Simulation summary

Na₂CuAsTe₄ (space group I4̄2m); HISS (remark: doubtful); theoretical band gap: 0.7 eV